DFT results

Q: What does r2SCAN on HSE06 geometries give for a nearest-neighbor C_O–C_O pair in corundum (Al2O3) (charge +1, spin 1/2, about C1 symmetry, nucleus: O with 4 Al at 1.84 to 1.98 Å, 3.74 Å from the atom with the most spin)?
A: The CQ(¹⁷O) is 2.53 MHz and the spin density integrated over the atom's Voronoi cell is 0.022 electrons.

Q: What does r2SCAN on HSE06 geometries give for Lu on Hf's site next to Ti on Hf's site in monoclinic HfO2 [P21/c] (charge +2, spin 3/2, about C1 symmetry, nucleus: O with 1 Ti at 2.12 Å and 2 Hf at 2.24 to 2.29 Å, with the most spin)?
A: The CQ(¹⁷O) is -12.3 MHz and the spin density integrated over the atom's Voronoi cell is 0.758 electrons.

Q: What does r2SCAN on HSE06 geometries give for a nearest-neighbor N_O–Al_Zr pair in monoclinic ZrO2 (charge -1, spin 1/2, on the O site with 3 Zr at a mean 2.09 Å, about C1 symmetry, nucleus: O with 3 Zr at 2.05 to 2.16 Å, 2.82 Å from the atom with the most spin) (remark: this charge is never the stable one)?
A: The CQ(¹⁷O) is 0.60 MHz and the spin density integrated over the atom's Voronoi cell is 0.034 electrons.